DFT results

Formula & Symmetry & Theory & Spectrally averaged (700–1350 nm) volume-normalised absorption of a small nanosphere in water [μm² per μm³] & Spectrally averaged (400–700 nm) volume-normalised absorption of a small nanosphere in water [μm² per μm³] \\
\hline
Ba2 Mo1 O4 & I4/mmm, #139 & r2SCAN & 13.4 & 8.2 \\
Na4GaVO4 & R-3m & r2SCAN & 36.2 & 14.8 \\